Simulation summary

When Ag on Zn's site in MgZn3Se4 (P-43m) (an ordered alloy) is calculated with HSE06, the highest stable charge is 1 e and the lowest stable charge is -1 e.

When a surface Hf atom (bonded to 6 O, and to N of the adsorbate; 0.8 Å below the adsorbate-free surface's top heavy atom; one of 2 alike) beside intact adsorbed ZrCp(NMe2)3 on bare monoclinic HfO2(-111) (coverage 0.76 per nm²) is calculated with PBEsol ΔSCF on r2SCAN+rVV10 geometries (remark: its lab check passed, but had no case like this; its calibration, in a metal, may not carry over; less sure for a transition metal in a compound), the core-level Hf 4f7/2 binding energy (from the vacuum level of the adsorbate-free surface, calibrated to one measured line) is 21.02 eV.

When Si–Si bond breaking by HF attack on SiF3-SiH2SiH3 in water (cluster model for Si) (3 extra explicit H2O, [etchant] = 1 M, associative pathway) is calculated with r2SCAN-D4/SMD//B3LYP-D4 (remark: this method missed its lab check; the change with temperature is unreliable; B3LYP-D4 and ωB97M-V disagree, so the saddle may be misplaced), the log10 of the Eyring rate per bond in s⁻¹ (80 °C, 1 mol/L of etchant) is -0.9.

We ran HSE06 ΔSCF on r2SCAN+rVV10 geometries on an N atom (in C8H25HfN4; bonded to 2 C and Hf; one of 2 alike) of reacted Hf(NMe2)4 (turned into C8H25HfN4 (with H from the slab, on In and O)) on hydroxylated bixbyite In2O3(111), with 3.4 bridging OH per nm² (coverage 0.56 per nm²) (remark: not checked against measurements; other products may be lower) and found that its core-level N 1s binding-energy shift (relative to N bonded to 2 C and Hf in gaseous Hf(NMe2)4) is -1.31 eV.

When Mn at the coincidence interface of Mo(110) with two sheets of graphene (most open Mo site, substitutional, solute density 1 per 1.12 nm², matching ratio 16:22 surface cells, θ = 6.2°, graphene strain of -0.1% and -2.6%) is calculated with r2SCAN+rVV10 (remark: not checked against measurements; an idealized interface, with no sites tried inside the graphene), the segregation energy from a substitutional site in bulk Mo (negative if bound) is -0.61 eV.

We ran PBEsol (partly with r2SCAN force constants) + T-matrix and Boltzmann transport on interstitial As (As_i) in c-BP (charge state +1, free-carrier scattering neglected) (remark: the same calculation in r2SCAN missed its lab check on dopants that give free carriers; from a small supercell, whose images affect the defect strongly) and found that its threshold defect concentration (lowering the lattice thermal conductivity at 300 K by 10%) is 8.5e+17 cm⁻³ and its threshold defect concentration (lowering the lattice thermal conductivity at 300 K by 50%) is 1.7e+19 cm⁻³.

We ran PBEsol on r2SCAN geometries on Ir diffusion via vacancies in Ni2Al3 (P-3m1, no. 164) (on the Ni sublattice, in a pair with one Ni vacancy) (remark: not checked against measurements; activation energies built on it missed their lab check) and found that its migration barrier (within the (001) plane) is 3.05 eV, its upper bound on the migration barrier (in all three dimensions) is 3.13 eV and its top of the highest hop in which the guest moves (above the lowest guest-vacancy pair) is 3.13 eV.

We ran r2SCAN on C hopping between interstitial positions in HfB2 (P6/mmm, no. 191) (transition state (highest barrier) for (001) in-plane diffusion, C surrounded by 2 B, host B off its lattice positions) and found that its shortest C-B distance is 1.40 Å, its distance of C from the nearest ideal B site (a vacated one) is 0.78 Å and its length of C's hop is 1.03 Å.

We ran RPBE on diffusion of titanium along the Σ3 (111)[1-10] symmetrical tilt grain boundary in face-centered cubic aluminum (remark: the same calculation in r2SCAN missed its lab check) and found that its migration barrier of the pair of substitutional Ti and a vacancy on Al sites (along [1-10]) is 1.50 eV and its migration barrier of the pair of substitutional Ti and a vacancy on Al sites (along [11-2]) is 1.50 eV.

We ran RPBE on rescaled r2SCAN geometries on an unsupported (111) film with a thickness of 1.17 nm, made of HfN (Fm-3m, no. 225) (9 atomic layers thick, Hf-terminated top and bottom, current in the [10-1] direction at 300 K) (remark: not checked against measurements; functionals differ widely on its moments) and found that its ballistic conductance per width is 10.2 G₀/nm, its ballistic conductance per cross-sectional area is 0.667 ×10¹⁵ S/m², its ratio to the bulk's ballistic conductance per area is 0.590, its ratio to the bulk's conductivity (at the same constant relaxation time) is 0.220 and its share of the ballistic conductance in the majority spin channel is 45 %.

When a free-standing 0.63 nm diameter [100] nanowire of Os2Al3 (I4/mmm) (7 atoms per repeat, as Al4Os3) is calculated with PBEsol on rescaled r2SCAN geometries (remark: functionals differ widely on its moments), the density of states at the Fermi level is 1.08 states/(eV atom).

When Ar diffusion along the Σ5 (310)[001] symmetric tilt grain boundary in fcc Rh is calculated with RPBE (remark: the same calculation in r2SCAN missed its lab check), the migration barrier of the pair of substitutional Ar and a vacancy on Rh sites (along [001]) is 2.02 eV, the migration barrier of the pair of substitutional Ar and a vacancy on Rh sites (along [1-30]) is 2.16 eV and the migration barrier of the Ar interstitial or interstitialcy (along [1-30]) is 1.65 eV.

We ran HSE06 on a defect pair of a P atom occupying a Si lattice site and a P atom occupying a Si lattice site (P_Si–P_Si) in beta-Si3N4 (total magnetic moment 1 μB for q = +1 and 0 μB for q = 0, metastable configuration at q = +1) (remark: it has rearranged away from the named sites; one charge is never the lowest (negative U); from an extrapolated curve; such barriers missed their lab check, and real ones can be far lower) and found that its classical capture barrier from the configuration-coordinate curves (electron capture at charge +1) is 1.05 eV.

We ran r2SCAN on HSE06 geometries on B on C's site next to Mg on Si's site in 4H-SiC (P63mc) (4H polytype, charge -2, spin 1/2, on the quasi-cubic site of C and the quasi-cubic site of Si, about C3v symmetry, nucleus: C with 4 Si at 1.89 to 1.91 Å, 5.23 Å from the atom with the most spin) and found that its net spin on the atom (in its Voronoi cell) is 0.002 electrons.

When the band of the up-and-down vibration of H bonded to three Mo (mixed with the in-plane vibration of H bonded to three Mo; one mode per cell) at the reacting site after the step N2H4 → NHNH2* + H* (N2H4 dissociates at a bond to H) on Mo(110) (clean) (cell area 1.1 nm²) is calculated with PBEsol (remark: not checked against measurements; the product may have lower forms), the infrared intensity (per cell, field normal to the surface) is 0.6 km/mol.

We ran r2SCAN+rVV10 on the reaction Si-H + HCl → Si-Cl + H2 of one molecule with one Si-H bond in amorphous Si:H at 10 at.% H concentration (cell composition H12Si108) (Si–H bond of 1.5 Å selected to give a low product energy, with 1 H and 3 Si around the attacked Si and 1 Si on the leaving H) (remark: barely checked against measurements; a learned potential made the glass; some cells of the glass have a lower form; probably about 0.2 eV too low, to judge by coupled cluster on molecules) and found that its transition-state energy (relative to the free gas and the empty glass) is 1.03 eV.

We ran ωB97X-D3(BJ) on the transition state of the gas-phase reaction Hf(CH3)2Cp2 + HOSiH2OSiH2OH → Hf(OSiH2OSiH2OH)(CH3)2Cp + CpH (singlet path, step 1 of 2; path: direct proton transfer from the second OH; second reactant: a molecular model of a pair of neighbouring silanols; surface modeled: silica) and found that its Hf-O distance (bond that the reaction forms) is 2.41 Å, its Hf-O Mayer bond order (bond that the reaction forms) is 0.28, its H-C distance (bond that the reaction forms) is 1.40 Å, its H-C Mayer bond order (bond that the reaction forms) is 0.49, its H-O distance (bond that the reaction forms) is 2.72 Å and its H-O Mayer bond order (bond that the reaction forms) is 0.00.

We ran r2SCAN on a defect pair of an Al atom occupying a Zn lattice site and a missing Zn atom (Al_Zn–V_Zn) in ZnSe (charge -1, Cs symmetry, local vibrational mode: the 3rd highest of 3) and found that its harmonic wavenumber is 335 cm-1 and its harmonic wavenumber (64-site cell, one k-point) is 344 cm-1.

We ran ωB97M-V//ωB97X-D3(BJ) on the gas-phase reaction of RhCl(CO) with H2S giving the oxidative-addition product RhH(SH)Cl(CO) (remark: this method missed its lab check on activation energies) and found that its activation enthalpy at 298 K (from separated reactants, singlet path) is -52.5 kJ/mol.

When gaseous InI (name: indium monoiodide) is calculated with binary-encounter-Bethe (BEB) theory on Hartree-Fock orbitals with an ωB97M-V threshold (remark: this method missed its lab check), the peak total electron-impact ionization cross section is 10.1 Å².

When a defect pair of a Zn atom occupying a Ga lattice site and a missing Ga atom (Zn_Ga–V_Ga) in GaN (charge -1, spin 3/2, about C1 symmetry, nucleus: Ga with 4 N at 1.90 to 1.97 Å, 1.9 Å from the atom with the most spin) is calculated with PBEsol on HSE06 geometries (remark: the isotropic part lacks core polarization), the isotropic ⁶⁹Ga hyperfine coupling a is -31.8 MHz and the axial ⁶⁹Ga hyperfine coupling b (A∥ = a + 2b) is 0.48 MHz.

We ran RPBE//r2SCAN+rVV10 on the reaction OH* + tBuOH → OtBu* + H2O (surface group's replacement) on hydroxylated wurtzite ZnO(0001) surface with a bridging OH density of 5.6 nm⁻² (1.08 nm² surface cell) (remark: not checked against measurements; no saddle was found; the barrier from the intact adsorbed state is unknown; the polar slab has an unscreened field; the product isn't quite the equation's) and found that its overall barrier (largest rise from any state to a later one, desorption included) is 0.71 eV.

When a defect pair of an Al atom occupying an Y lattice site and a missing Y atom (Al_Y–V_Y) in cubic Y2O3 (q = -3, Y sites with Y–O = 2.28 Å (×6) and Y–O = 2.25–2.33 Å (×6), respectively) is calculated with r2SCAN, the Bader charge of Y (one atom 4.5 Å from the defect's centre) is 2.19 e, the Bader charge of Y (one atom 4.7 Å from the defect's centre) is 2.19 e and the Bader charge of Y (one atom 5.3 Å from the defect's centre) is 2.19 e.

When O out-diffusion at Al-terminated NiAl(100) (1.5 O/nm², most stable site at 2.15–4.3 Å depth → most stable site at depth ≤ 2.15 Å) is calculated with BEEF-vdW + harmonic transition-state theory on rescaled rev-vdW-DF2 geometries and vibrations (remark: not checked against measurements), the log10 of the rate constant in s⁻¹ (200 °C) is 12.5, the log10 of the rate constant in s⁻¹ (300 °C) is 12.6 and the log10 of the rate constant in s⁻¹ (400 °C) is 12.7.

When the 13 O atoms (those within 4 Å of the defect) at an O vacancy (charge 0; the missing O was bonded to 3 Ga; nearest metals Ga at 1.3 Å, Ga at 1.4 Å, Ga at 3.0 Å, Ga at 3.2 Å and Ga at 3.5 Å) in amorphous Ga-Zn oxide (Ga:Zn = 5:1) is calculated with r2SCAN (remark: not checked against measurements; a learned potential made the glass; includes a lasting rearrangement of the glass), the mean initial-state O 1s binding-energy shift (relative to the same atoms without the defect) is -0.02 eV.

When the gas-phase dissociative ionization e⁻ + BCl2(NMe2) → BCl2 + NMe2⁺ (rearranged) + 2 e⁻ is calculated with B2GP-PLYP-D3(BJ)//ωB97X-D3(BJ) (remark: not checked against measurements), the thermochemical threshold energy at 0 K is 11.08 eV.

We ran PBEsol on the band of the Al-O stretch of OH bonded to Al (mixed with the bend of OH bonded to Al; motion of the slab's own bonds; 4 modes per cell) at the reacting site before the step O-H* + HfCl4 → O-HfCl3* + HCl on (OH + H)/AlN(10-10) at full coverage (one OH atop each surface Al, one H atop each surface N) (cell area 0.9 nm²) (remark: not checked against measurements) and found that its infrared intensity (per cell, field normal to the surface) is 190 km/mol.

When rutile TiO2 with 1 Ga for Ti and 1 V for Ti in 16 formula units (lowest arrangement found, stress-free, space group Cm, the ideal rutile cell's axes a ≤ b) is calculated with PBEsol (remark: the same calculation in PBEsol on the r2SCAN+rVV10 structure missed its lab check), the optical permittivity along a is 7.06, the optical permittivity along b is 7.06 and the optical permittivity along c is 8.34.

We ran rev-vdW-DF2 on r2SCAN+rVV10 geometries on the reaction Si-H + H2 → Si-H + H2 of one molecule with one Si-H bond in amorphous hydrogenated silicon-rich nitride (SiN:H) with 13 atomic percent hydrogen (simulation cell Si52N56H16) (representative 1.46 Å bond, attacked Si with 1 H, 2 N and 1 Si neighbours, leaving H with 1 Si neighbours) (remark: barely checked against measurements; the glass is a bond-switching model; other bonds change too; probably about 0.2 eV too low, to judge by coupled cluster on molecules) and found that its transition-state energy (relative to the free gas and the empty glass) is 2.68 eV and its activation barrier (from the molecule's lowest state beside the bond) is 2.58 eV.

We ran TASK on r2SCAN geometries on bulk ZnTe (F-43m) in which 3.12% of the zinc sites are occupied by sodium (impurity density 5.6×10²⁰ cm⁻³) (periodically arranged neutral impurities, cell dimensions from r2SCAN+rVV10 for the undoped crystal, no spin-orbit interaction) (remark: not checked against measurements) and found that its dopant scattering potential for holes (rms matrix element times cell volume, between states 0.52 Å⁻¹ apart and 0.21 eV from the band edge) is 64 eV Å³.

When diffusion of the O self-interstitial along the Σ13 (510)[001] symmetric tilt grain boundary in rock-salt MgO (charge 0) is calculated with r2SCAN (remark: this method missed its lab check; not relaxed in its magnetic state; a lower path may exist), the migration barrier (along [001]) is 1.50 eV, the migration barrier in the easiest direction minus the bulk's is 0.32 eV and the migration barrier in the easiest direction minus the bulk's, plus the segregation energy is -1.91 eV.

We ran HSE06 at r2SCAN's lattice on a defect pair of a N atom occupying an O lattice site and a Si atom occupying a La lattice site (N_O–Si_La) in hexagonal La2O3 (P-3m1, no. 164) (charge +3, at a 4-fold site of O, C1 symmetry, local vibrational mode: the 2nd highest of 5) (remark: its lab check passed, but had no case like this) and found that its harmonic wavenumber is 943 cm-1.